First-principles data

At the PW6B95-D3(BJ)//ωB97X-D3(BJ) level, the gas-phase reaction C6H5NH2 + Si(O)(OSiH3)2 → Si(OH)(OSiH3)2(NHC6H5) (second reactant: a molecular model of a silanone, which is an Si=O; surface modeled: silica) (remark: not checked against measurements) shows a reaction enthalpy ΔH_r (298 K) of -261.1 kJ mol⁻¹.